{"compound": "tetragonal AcNi2Sb2 (actinium nickel antimonide)", "space_group": "P4/nmm", "system": "element: Ni", "method": "r²SCAN, with a core hole", "mean E_B(Ni 2p3/2) with the core hole included [eV]": 852.22, "range of Ni 2p3/2 core-level binding energies across sites [eV]": 0.45}